First-principles data

Within r2SCAN+rVV10, CoCp2 adsorbed on 4H-SiC(0001), with one OH on each top Si atom (molecularly adsorbed at 1.02 per nm²) (remark: the gap nearly closes, so it's sensitive to the cell and method; an idealized termination) is found to have a slab deformation energy of 0.02 eV, an adsorbate deformation energy of 0.00 eV, an interaction energy of the deformed adsorbate and surface of -0.53 eV and a non-local van der Waals contribution to the adsorption energy of -0.39 eV. Within rev-vdW-DF2, CH<sub>3</sub>NHCH<sub>2</sub> adsorbed on the Ru(0001) surface is found to have a closest C(ads)–Ru(surf) contact of 2.17 angstrom, a closest H(ads)–Ru(surf) contact of 2.02 angstrom, a closest N(ads)–Ru(surf) contact of 2.17 angstrom, a max. C-H bond length (adsorbate) of 1.15 angstrom, a carbon–nitrogen bond length in the adsorbate of 1.48 angstrom and a nitrogen–hydrogen bond length in the adsorbate of 1.03 angstrom. Within RPBE, migration of the In<sub>Co</sub>–V<sub>Co</sub> pair in fluorite-type cobalt disilicide [Fm-3m] (path: the lowest for long-range travel) (remark: not checked against measurements) is found to have a migration barrier of 2.79 eV, a migration volume (positive if pressure raises the barrier) of 5.9 Å^3, a strain derivative of the migration barrier for biaxial strain in the (001) plane (tensile positive), minimum over orientations of -87 meV/%, a rate of change of the diffusion barrier with equibiaxial tensile strain in the (001) plane, highest value over orientations of 20 meV/%, a smallest signed change in migration barrier per unit tensile strain over all orientations, uniaxial stress along [100] of -56 meV/% and a max. dE_m/dε over orientations (uniaxial stress ∥ [100], tensile ε > 0) of 10 meV/%. Within r2SCAN, a Zn atom (with a share of the trapped electrons; neighbours O at 1.94, 2.11 and 2.11 Å; nearest metal Ga at 2.46 Å; 4.82 Å from the defect) at interstitial H (charge -1; as a hydroxyl; nearest metals In at 2.3 Å, In at 2.5 Å, Zn at 2.5 Å, In at 2.6 Å and In at 2.8 Å) in amorphous InGaZnO_x (In/Ga/Zn molar ratio 4/2/3) (remark: such values missed their lab check; a learned potential made the glass; metals trap two of the electrons, and in HSE06 such forms are almost never as stable as charge +1; the sign means little, as η is near 1) is found to have a ⁶⁷Zn NQCC (C_Q) of -21.9 MHz and an asymmetry parameter η of the electric field gradient tensor of 0.91. The band of the bend of OH bonded to two Hf (the highest in wavenumber of 3 such; 3 modes per cell) at the reacting site before the step O-H* + HfCl4 → O-HfCl3* + HCl on hydroxylated monoclinic HfO2(001), with 7.6 bridging OH per nm² (1.1 nm² cell) was studied in PBEsol (remark: not checked against measurements; rough, from few k-points), where its I<sub>IR</sub> per cell (in-plane, x + y) equals 520 km/mol. Within HISS, missing O atom near the interface of amorphous HfO<sub>2</sub> with amorphous InGaZnO<sub>4</sub> (0.8 Å into the amorphous InGaZnO4 from interface 1, total charge +2, reaction: H in the O vacancy + H on a nearby anion → the vacancy + H2) (remark: one path at one site in one model; not checked against measurements) is found to have a forward activation energy of 1.47 eV, a reverse energy barrier of 0.51 eV and a ΔE<sub>rxn</sub> of 0.97 eV. Si<sub>2</sub>Cl<sub>6</sub> on clean anatase TiO<sub>2</sub>(101) (coverage 0.86 per nm², reacted: split into SiOCl3 (with O from the surface, unbound), Cl (on Ti) and SiCl2 (on O), 1 Si-Si and 1 Si-Cl bonds opened) was studied in r2SCAN+rVV10 (remark: not checked against measurements; electrons probably enter the slab's conduction band, so it's sensitive to the cell and method; other products may be lower), where its reaction energy for chemisorption from the gas, with reaction at the surface (negative = exothermic) equals -1.92 eV. Within HSE06, substitutional defect Cu_Te in an unsupported 2H-MoTe<sub>2</sub> sheet one monolayer thick (remark: such values missed their lab check) is found to have a (+/0) donor level above the valence band of 0.34 eV, a (+/0) donor level below the conduction band of 1.23 eV, an ε(+1/0) vs. vacuum of -4.88 eV, a (0/-) acceptor level above the valence band of 0.96 eV, a (0/-) acceptor level below the conduction band of 0.61 eV and an ε(0/-1) vs. vacuum of -4.26 eV. [Sb(OH)<sub>5</sub>(H<sub>2</sub>O)](aq) (octahedral, S = 0) was studied in B3LYP-D4/C-PCM with no outer waters, where its highest harmonic frequency equals 3781 cm-1. Within r2SCAN, an O atom (bonded to 1 In, 1 Ga and 1 Zn; to 1 In, 1 Ga and 2 Zn without the defect; 1.59 Å from the defect) at interstitial H (charge -1; as a hydroxyl; nearest metals Zn at 2.4 Å, Zn at 2.5 Å, Zn at 2.7 Å, In at 3.2 Å and Ga at 3.3 Å) in amorphous InGaZnO4 of low density (5.53 g/cm³) (remark: such values missed their lab check; a learned potential made the glass; it may ionize in a larger cell; metals trap two of the electrons, and in HSE06 such forms are almost never as stable as charge +1; includes a lasting rearrangement of the glass) is found to have a ¹⁷O quadrupolar coupling constant C_Q of -2.59 MHz and an asymmetry parameter η of the electric field gradient tensor of 0.83. Within PBEsol ΔSCF on r2SCAN+rVV10 geometries, an F atom (bonded to 2 Si of the surface) of reacted NF3 (split into N (on Si) and 3 × F (on Si)) on Si(100)(2×1) with 0.5 ML OH and 0.5 ML H paired on each dimer, with OH confined to one side of the row (0.85 nm⁻² coverage) (remark: not checked against measurements; other products may be lower) is found to have a F 1s core-electron binding energy shift (ΔCEBE) relative to F bound to N in an isolated NF<sub>3</sub> molecule of -3.12 eV. Within r2SCAN ΔSCF, a Zn atom (with a share of the trapped electrons; neighbours O at 2.00, 2.05 and 2.46 Å; nearest metal Zn at 2.51 Å; 1.84 Å from the defect) at an O vacancy (charge 0; the missing O was bonded to 2 In and 2 Zn; nearest metals Zn at 1.7 Å, Zn at 1.8 Å, In at 2.4 Å, In at 2.7 Å and Zn at 2.7 Å) in amorphous InGaZnO_x (In/Ga/Zn molar ratio 5/1/3) (remark: not checked against measurements; a learned potential made the glass) is found to have a Zn 2p core-level binding energy shift relative to the Zn average in the defect-free film of 0.22 eV. gaseous RuF2(OH)⁺ (triplet, cation of: difluoro(hydroxo)ruthenium) was studied in r2SCAN-D4//ωB97X-D3(BJ), where its E<sub>elec</sub>(S = 2) − E<sub>elec</sub>(S = 1) equals 0.05 eV. Within HSE06 ΔSCF on r2SCAN+rVV10 geometries, a C atom (in CHNO; bonded to O and N, and to O of the surface) of reacted HNCO (turned into CH2NO2 (with OH from the slab, on Si)) on hydroxylated α-cristobalite SiO<sub>2</sub>(101) (single silanols, 4.9 OH/nm²) (0.61 nm⁻² coverage) (remark: its lab check passed, but had no case like this; other products may be lower) is found to have a BE(C 1s) relative to E<sub>vac</sub> of the surface prior to adsorption (single-line experimental calibration) of 295.83 eV. An O atom (bonded to 3 In and 1 Ga at 2.07 to 2.26 Å) in amorphous In-Ga-O with In:Ga = 3:1 (defect-free, melt-quenched sample 2) was studied in HSE06 on r2SCAN geometries (remark: such values missed their lab check; a learned potential made the glass), where its ¹⁷O quadrupolar coupling constant C_Q equals -2.37 MHz. A surface Al atom (bonded to 3 O, and to N of the adsorbate; 0.4 Å above the adsorbate-free surface's top heavy atom; one of 2 alike) beside the adsorbed product of the step Hf(NEtMe)4 → Hf(NEtMe)3* + NEtMe* on clean α-Al<sub>2</sub>O<sub>3</sub>(0001) surface (0.73 nm⁻² coverage) was studied in r2SCAN ΔSCF on r2SCAN+rVV10 geometries (remark: its lab check passed, but had no case like this; its calibration, in a metal, may not carry over; the product may have lower forms), where its BE(Al 2p3/2) relative to E<sub>vac</sub> of the surface prior to adsorption (single-line experimental calibration) equals 78.12 eV. the aqueous Si(OSiH<sub>3</sub>)<sub>3</sub>-OSiH<sub>3</sub> + F⁻ reaction (Si–O cleavage, SiO<sub>2</sub> cluster model) (3 additional explicit H₂O, etchant at 1 mol L⁻¹, associative reaction path) was studied in PBE0-D3(BJ)/SMD//B3LYP-D4 (remark: this method missed its lab check), where its largest free energy barrier at 25 °C measured from the reactants or any preceding minimum equals 85.6 kJ mol⁻¹ and its log10 of the per-bond transition state theory rate in s⁻¹ at 25 °C in 1 M etchant equals -2.2. Within r2SCAN+rVV10//rev-vdW-DF2, the splitting of surface-bound BO into adsorbed boron and oxygen atoms on Al/Ir-terminated IrAl(110) (remark: the same calculation in rev-vdW-DF2 missed its lab check) is found to have an activation energy (E<sub>a</sub>) relative to the adsorbed reactant state of 1.84 eV. an isolated pair of neutral Mg and Sr atoms (lowest electronic state found, relative to the separate atoms) was studied in scalar-relativistic PBE0 (remark: not checked against measurements), where its interatomic potential at 1.8 Å equals 8.163 eV, its interatomic potential at 2 Å equals 5.261 eV, its interatomic potential at 2.2 Å equals 3.624 eV, its interatomic potential at 2.4 Å equals 2.378 eV, its interatomic potential at 2.6 Å equals 1.576 eV and its interatomic potential at 2.8 Å equals 1.000 eV. The initial uptake of bis(ethylcyclopentadienyl)ruthenium after the inhibitor 2,2,6,6-tetramethyl-3,5-heptanedione (enol) (100 Pa; a layer with a one-molecule gap in each cell wherever it stays) on bare Ru(0001) versus methylated amorphous SiO2 (a model of SiOCH), with 2.8 Si-CH3 and 1.4 OH per nm² (precursor at 10 Pa) was studied in transition-state theory on rev-vdW-DF2//r2SCAN+rVV10 (no better than guessing on published processes) (remark: this method missed its lab check on sticking probabilities; first steps on ideal surfaces, not a film's selectivity; one patch of a glass that a learned potential made; the limits are for a further step that takes 1 s or no time; the slab may have a lower form; this approach missed its lab check on selectivity; uptake on Ru(0001) is rough; uptake on SiOCH may be too high), where its lower limit of log_10[R<sub>uptake</sub>(Ru(0001))/R<sub>uptake</sub>(SiOCH)] at 150 °C equals 18.2 and its upper limit of log10(R_Ru(0001)/R_SiOCH) for uptake at 150 °C equals 21.1. the aqueous conversion of [MoO3(C2H5O2)]⁻ (tetrahedral, singlet, ligand bound by 1 alcohol O, protonated at alcohol O) to [MoO2(C2H4O2)(OH)]⁻ (trigonal bipyramidal, singlet, ligand bound by 2 alcohol O) (balanced by liquid water; ligand, in any protonation state: ethylene glycol) was studied in ωB97M-V/SMD//B3LYP-D4 with no outer waters (remark: not checked against measurements), where its ΔG°(25 °C) equals 7.5 kJ mol⁻¹. the gas-phase dissociative electron attachment e⁻ + Ga(iPr)3 → Ga(iPr)2⁻ + iPr was studied in ωB97M-V//ωB97X-D3(BJ) (remark: not checked against measurements), where its thermodynamic threshold (T = 0 K) equals 1.63 eV. HCN on Si-terminated TiSi(210) (b < c < a setting) was studied in optB88-vdW//rev-vdW-DF2 (remark: the same calculation in rev-vdW-DF2 missed its lab check on binding energies), where its harmonic ΔG<sub>ads</sub> at 200 °C, 10 Pa equals -0.47 eV, its harmonic ΔG<sub>ads</sub> at 300 °C, 10 Pa equals -0.21 eV and its harmonic ΔG<sub>ads</sub> at 400 °C, 10 Pa equals 0.05 eV. the reaction WOF4* → WOF3* + F* on W(110) was studied in r2SCAN+rVV10//rev-vdW-DF2 (remark: this method puts whole depositions too far uphill), where its ΔE<sub>rxn</sub> (species adsorbed separately) equals -0.80 eV. Within r2SCAN+rVV10, t-ZrO<sub>2</sub>:La (P42/nmc) with 6.25% La on the cation sublattice and 1.56% charge-compensating V_O on the O sublattice (epitaxial constraint: polar phase (001), biaxial strain -3%, orientation of lowest energy for this phase, 1 SQS, Zr<sub>30</sub>La<sub>2</sub>O<sub>63</sub>) is found to have a V/N<sub>cation</sub> of 33.50 Å^3 and a mean in-plane stress (tensile positive) of -8.9 GPa. Within ωB97X-D3(BJ), gaseous Sb(OMe)3⁺ (doublet, cation of: trimethoxoantimony) is found to have a smallest antimony–oxygen internuclear separation (central atom to ligand) of 1.883 angstrom, a longest Sb(center)–O(ligand) distance of 2.264 angstrom, a smallest angle between two Sb–O bonds at the same Sb atom of 86 degrees and a largest oxygen–antimony–oxygen bond angle of 97 degrees. An unsupported (100) film with a thickness of 3.08 nm, made of Ag (silver) [Fm-3m] (15 atomic layers thick, [001] transport direction, T = 300 K) was studied in PBEsol on rescaled r2SCAN geometries (remark: not checked against measurements), where its Sharvin conductance per unit width with E<sub>F</sub> shifted by -0.2 eV equals 32.4 G₀/nm, its Sharvin conductance per unit width with E<sub>F</sub> shifted by -0.1 eV equals 32.8 G₀/nm, its Sharvin conductance per unit width with E<sub>F</sub> shifted by +0.1 eV equals 33.6 G₀/nm and its Sharvin conductance per unit width with E<sub>F</sub> shifted by +0.2 eV equals 33.9 G₀/nm. Within r2SCAN + harmonic transition-state theory, an O vacancy near the interface of Hf0.5Zr0.5O2/SiO2 on Si(001) (0.1 Å into the amorphous SiO2 from interface 2, the first interface of SiO2 with Hf0.5Zr0.5O2, total charge +1, reaction: H in the O vacancy → the vacancy + H on a nearby anion) (remark: one path at one site in one model; only H's modes are counted; no tunnelling; not checked against measurements) is found to have a ratio of forward rate constants for H and D, k<sub>f</sub>(H)/k<sub>f</sub>(D), at 125 °C of 2.1 and a ratio of forward rate constants for H and D, k<sub>f</sub>(H)/k<sub>f</sub>(D), at 400 °C of 1.7. Ti-doped polar orthorhombic Hf<sub>0.5</sub>Zr<sub>0.5</sub>O<sub>2</sub> (Pca2₁) with Ti on 6.25% of cation sites ((111) film, -1% biaxial strain, one Hf<sub>15</sub>Zr<sub>15</sub>Ti<sub>2</sub>O<sub>64</sub> SQS) was studied in r2SCAN+rVV10 (remark: not checked against measurements), where its cell length a equals 5.217 angstrom, its b-axis lattice constant equals 5.000 angstrom and its lattice constant c equals 5.031 angstrom. C on O's site next to a vacancy of O in wurtzite BeO [P63mc] (in the lowest form on its migration path) was studied in r2SCAN (remark: a rival form or path lies close; not checked against measurements), where its V<sub>rel</sub> (q = 0) equals 9.6 Å^3. C15 Be<sub>2</sub>Cu (cell and coordinates from the r²SCAN meta-GGA) was studied in LAK + Boltzmann transport with a constant relaxation time (remark: the same calculation in r2SCAN missed its lab check on Hall coefficients for a constant mean free path; the mean Hall coefficient's sign depends on the scattering that is assumed), where its normal Hall coefficient at 295 K (low field, negative for n-type conduction) equals -0.252 ×10⁻¹⁰ m³/C. cyclo[C(CHCH)CHCHCHCH]_ads → cyclo[C(CCH)CHCHCHCH]_ads + H_ads at the molybdenum (110) surface was studied in r2SCAN+rVV10//rev-vdW-DF2 (remark: the same calculation in rev-vdW-DF2 missed its lab check), where its activation energy (E<sub>a</sub>) relative to the adsorbed reactant state equals 0.60 eV.